Hf2Zr3NbN6 (hafnium zirconium niobium nitride) (space group P-62m)
functional: SevenNet-l3i5 (machine-learned potential)
G_Hill: 133.4 GPa
Hill-averaged Young's modulus: 344.0 GPa
C11: 445.1 GPa
C12: 183.4 GPa
C13: 175.1 GPa
C33: 498.4 GPa

CsLaTe2 (cesium lanthanum telluride) (space group R-3m)
functional: PET-MAD-S 1.6 (machine-learned potential)
G_Hill: 14.61 GPa
Hill-averaged Young's modulus: 36.33 GPa
C11: 43.34 GPa
C12: 11.87 GPa
C13: 15.57 GPa
C33: 39.45 GPa

Ba2LuAuO6 (barium lutetium gold oxide) (space group Fm-3m)
functional: PET-MAD-S 1.6+D3(BJ) (machine-learned potential)
G_Hill: 88.39 GPa
Hill-averaged Young's modulus: 217.9 GPa
C11: 301.8 GPa
C12: 53.04 GPa
C44: 70.14 GPa
ν (Hill average): 0.233

V2TaNbN4 (vanadium tantalum niobium nitride) (space group P3m1)
functional: SevenNet-l3i5 (machine-learned potential)
G_Hill: 39.01 GPa
Hill-averaged Young's modulus: 110.1 GPa
C11: 257.7 GPa
C12: 215.3 GPa
C13: 147.5 GPa
C33: 318.9 GPa

Ta4C2PS (space group P-6m2)
functional: SevenNet-l3i5 (machine-learned potential)
G_Hill: 51.97 GPa
Hill-averaged Young's modulus: 143.4 GPa
C11: 281.1 GPa
C12: 141.7 GPa
C13: 167.8 GPa
C33: 267.6 GPa

SnPt2S2Se4 (space group C2)
functional: PET-OMat-S+D3(BJ) (machine-learned potential)
remark: doubtful: it relaxed to a cell whose proportions differ from the given one's by over 8%
G_Hill: 20.24 GPa
Hill-averaged Young's modulus: 52.41 GPa
ν (Hill average): 0.295

Na4OBrI (space group I4mm)
functional: MACE-MPA-0 (machine-learned potential)
G_Hill: 10.61 GPa
Hill-averaged Young's modulus: 26.49 GPa
C11: 43.19 GPa
C12: 9.12 GPa
C13: 8.37 GPa
C33: 25.17 GPa

KCaClBr2 (space group Cmcm)
functional: PET-OMat-S (machine-learned potential)
G_Hill: 9.54 GPa
Hill-averaged Young's modulus: 24.43 GPa
ν (Hill average): 0.280
longitudinal wave velocity of the polycrystalline aggregate: 3.310 km/s
shear sound speed (polycrystalline): 1.830 km/s
elastic Debye temperature θ_D: 191.2 K

AuCu2Zn (space group I4/mmm)
functional: PET-OMAD-S (machine-learned potential)
G_Hill: 36.77 GPa
Hill-averaged Young's modulus: 101.4 GPa
C11: 169.6 GPa
C12: 132.3 GPa
C13: 122.9 GPa
C33: 166.2 GPa

Cs2MgGeCl6 (space group Fm-3m)
functional: PET-MAD-S 1.6 (machine-learned potential)
G_Hill: 19.13 GPa
Hill-averaged Young's modulus: 47.69 GPa
C11: 59.06 GPa
C12: 17.52 GPa
C44: 18.10 GPa
ν (Hill average): 0.247

calcite calcium carbonate, pressurized to 2.5 GPa
functional: DFT (PBEsol)
G_Hill: 33.39 GPa
Hill-averaged Young's modulus: 89.46 GPa
C11: 173.9 GPa
C12: 77.51 GPa
C13: 72.07 GPa
experiment: CaCO3 (calcite, R-3c) at ambient pressure: shear modulus 32 GPa (isotropic polycrystal average), Young's modulus 85 GPa, C11 144 GPa, C12 53.9 GPa, C13 51.1 GPa

LiAg5In2Al4Se12 (space group I-4)
functional: MACE-MPA-0 (machine-learned potential)
G_Hill: 14.47 GPa
Hill-averaged Young's modulus: 39.10 GPa
C11: 59.07 GPa
C12: 37.48 GPa
C13: 38.31 GPa
C33: 50.06 GPa

Sr2MnTeO6 (space group Fm-3m)
functional: PET-OMat-S (machine-learned potential)
remark: not the ground state
G_Hill: 63.06 GPa
Hill-averaged Young's modulus: 159.8 GPa
C11: 196.5 GPa
C12: 73.32 GPa
C44: 64.04 GPa
ν (Hill average): 0.267

intermetallic MgAuIn (space group F-43m)
functional: PET-OMAD-S (machine-learned potential)
G_Hill: 21.65 GPa
Hill-averaged Young's modulus: 58.57 GPa
C11: 93.65 GPa
C12: 52.46 GPa
C44: 22.39 GPa
ν (Hill average): 0.352

Mg2Zn2SnPbO8 (space group C2/m)
functional: SevenNet-l3i5 (machine-learned potential)
G_Hill: 58.10 GPa
Hill-averaged Young's modulus: 150.9 GPa
ν (Hill average): 0.298
longitudinal wave velocity of the polycrystalline aggregate: 5.757 km/s
shear sound speed (polycrystalline): 3.086 km/s
elastic Debye temperature θ_D: 444.3 K

Fr2NaAlF6 (francium sodium aluminum fluoride) (space group Fm-3m)
functional: LDA+SOC
G_Hill: 15.85 GPa
Hill-averaged Young's modulus: 43.05 GPa
C11: 59.21 GPa
C12: 46.08 GPa
C44: 28.21 GPa